Q: What does PBE give for RuAl2 (I4/mmm)?
A: The mean atomic volume is 14 Å^3/atom.